First-principles data

Task: estimate the r²SCAN ΔSCF on r²SCAN+rVV10 geometries result for a surface Co atom (bonded to 9 Co, and to O and C of the adsorbate; 0.1 Å above the adsorbate-free surface's top heavy atom) beside the adsorbed product of the step W(CO)5* → W(CO)4* + CO* (earlier: W(CO)6 dissociates at its bond to CO) on bare Co(0001) surface (coverage 1.19 per nm²) (remark: its lab check passed, but had no case like this; its calibration, in a metal, may not carry over; the product may have lower forms; about the mean of a spin-split line).
Answer: Co 2p3/2 core-level binding energy relative to EF (calibrated against one experimental peak) 778.32 eV